{"formula": "Pnma Ni2Si(001) on Pnma BaCl2(100)", "xc": "r²SCAN+rVV10", "minimum atom–atom distance between film and substrate [angstrom]": 2.22, "interfacial dipole energy [eV]": 0.349}
{"formula": "P4/mbm Ta₃B₂(100)/Imma SiB₃(010) interface, coincidence cell 2", "xc": "r²SCAN+rVV10", "minimum atom–atom distance between film and substrate [angstrom]": 1.99, "interfacial dipole energy [eV]": -1.20}
{"formula": "P4/mmm CoPt(001) on P-3m1 Rb2PtC2(10-10)", "xc": "r²SCAN+rVV10", "minimum atom–atom distance between film and substrate [angstrom]": 3.60, "interfacial dipole energy [eV]": 3.30}
{"formula": "P4₂/mnm IrO₂(100)/P6₃/mmc MoS₂(0001) interface", "xc": "r²SCAN+rVV10", "minimum atom–atom distance between film and substrate [angstrom]": 2.82, "interfacial dipole energy [eV]": 0.617}
{"formula": "P6₃/mmc Co(0001)/P6₃/mmc Al₅C₃N(0001) interface", "xc": "r²SCAN+rVV10", "minimum atom–atom distance between film and substrate [angstrom]": 2.24, "interfacial dipole energy [eV]": 1.79}
{"formula": "P6₃/mmc Zr₃Al₃C₅(0001)/Pm-3m ScF₃(100) interface", "xc": "r²SCAN+rVV10", "minimum atom–atom distance between film and substrate [angstrom]": 1.73, "interfacial dipole energy [eV]": -2.13}
{"formula": "Im-3m Ta(110)/Fm-3m BaS(100) interface, coincidence cell 2", "xc": "r²SCAN+rVV10", "minimum atom–atom distance between film and substrate [angstrom]": 2.59, "interfacial dipole energy [eV]": 3.07}
{"formula": "Pm-3m HoMg(100)/Pmc2₁ AlGaN₂(100) [wurtzite (11-20)] interface", "xc": "r²SCAN+rVV10", "minimum atom–atom distance between film and substrate [angstrom]": 2.14, "interfacial dipole energy [eV]": -1.68}
{"formula": "Cmcm TiSi2(021) on Pnma YScO3(100)", "xc": "r²SCAN+rVV10", "minimum atom–atom distance between film and substrate [angstrom]": 1.73, "interfacial dipole energy [eV]": 1.97}
{"formula": "Fm-3m Ir(110) on Pbcn CaNb2O6(100)", "xc": "r²SCAN+rVV10", "minimum atom–atom distance between film and substrate [angstrom]": 2.14, "interfacial dipole energy [eV]": 4.45}
{"formula": "Fm-3m InTe(110)/Ia-3 Y₂O₃(110) interface", "xc": "r²SCAN+rVV10", "minimum atom–atom distance between film and substrate [angstrom]": 2.17, "interfacial dipole energy [eV]": 2.34}
{"formula": "R-3c LaAlO₃(01-12)/Fm-3m K₂O(111) interface", "xc": "r²SCAN+rVV10", "minimum atom–atom distance between film and substrate [angstrom]": 2.20}
{"formula": "P-62m TaN(10-10)/Cmc2₁ BaZnF₄(110) interface", "xc": "r²SCAN+rVV10", "minimum atom–atom distance between film and substrate [angstrom]": 2.01}
{"formula": "Fm-3m Pt(111) on P42/nmc ZrO2(101)", "xc": "r²SCAN+rVV10", "minimum atom–atom distance between film and substrate [angstrom]": 2.07, "interfacial dipole energy [eV]": 0.687}
{"formula": "Pm-3n V3Sn(110) on F-43m BN(110)", "xc": "r²SCAN+rVV10", "minimum atom–atom distance between film and substrate [angstrom]": 2.01, "interfacial dipole energy [eV]": -1.36}
{"formula": "Fddd TiGe₂(010)/P2₁/m ZrS₃(001) interface", "xc": "r²SCAN+rVV10", "minimum atom–atom distance between film and substrate [angstrom]": 2.27, "interfacial dipole energy [eV]": -0.179}